cubic pyrochlore calcium pyrotantalate / SevenNet-l3i5 (machine-learned potential) / ΔH_f -3.04 eV/atom
cubic RuMoV2 [Fm-3m, cubic] / optB86b-vdW / lowest optical phonon frequency at Γ (imaginary shown as negative) 195.1 cm^-1
Zr2N2Te [P63/mmc], +2% biaxial strain in the (0001) plane, other dimensions held / DFT-r2SCAN / mean distance to the closest neighbouring atom 2.339 Å / shortest bond length from N to its first coordination sphere 2.138 Å / maximum first-shell N–neighbour separation r_max 2.216 Å
tetragonal WCdBa2O6 [I4/m, tetragonal], at 6 GPa / SevenNet-l3i5 (machine-learned potential) / lowest optical phonon frequency at Γ (imaginary shown as negative) 34.57 cm^-1